{"compound": "adsorbed CO2 on Ni(111)", "method": "rev-vdW-DF2", "remark": "this method missed its lab check on binding energies", "harmonic free energy of adsorption at 10 Pa (200 °C) [eV]": 0.79, "harmonic free energy of adsorption at 10 Pa (300 °C) [eV]": 0.97, "harmonic free energy of adsorption at 10 Pa (400 °C) [eV]": 1.16}
{"compound": "CO on the Si-terminated (111) surface of C54-phase TiSi2", "method": "RPBE//rev-vdW-DF2", "remark": "the same calculation in rev-vdW-DF2 missed its lab check on binding energies", "harmonic free energy of adsorption at 10 Pa (200 °C) [eV]": 0.26, "harmonic free energy of adsorption at 10 Pa (300 °C) [eV]": 0.49, "harmonic free energy of adsorption at 10 Pa (400 °C) [eV]": 0.72}
{"compound": "SiH2Br2 adsorbed on the Si-terminated (10-11) surface of hexagonal MoSi2", "method": "rev-vdW-DF2", "remark": "this method missed its lab check on binding energies", "harmonic free energy of adsorption at 10 Pa (200 °C) [eV]": 0.75, "harmonic free energy of adsorption at 10 Pa (300 °C) [eV]": 0.99, "harmonic free energy of adsorption at 10 Pa (400 °C) [eV]": 1.23}
{"compound": "adsorbed AlHBr2 on Mo(110)", "method": "rev-vdW-DF2", "remark": "this method missed its lab check on binding energies; some starts fell apart, so it may be short-lived", "harmonic free energy of adsorption at 10 Pa (200 °C) [eV]": -1.61, "harmonic free energy of adsorption at 10 Pa (300 °C) [eV]": -1.35, "harmonic free energy of adsorption at 10 Pa (400 °C) [eV]": -1.10}